Calculations on the reaction Ru(cod)* → Ru* + cod* on Ru(0001) (cod: 1,5-cyclooctadiene) with rev-vdW-DF2 (remark: this method puts whole depositions too far uphill) yield a reaction energy with each species adsorbed separately of -0.14 eV. With rev-vdW-DF2, we obtain for the reaction Ti(N(CH3)2)Cl2* → TiCl2* + N(CH3)2* on Si/Ti-terminated C54-TiSi2(131) (axes a < b < c) (remark: this method puts whole depositions too far uphill) a reaction energy with each species adsorbed separately of 0.22 eV.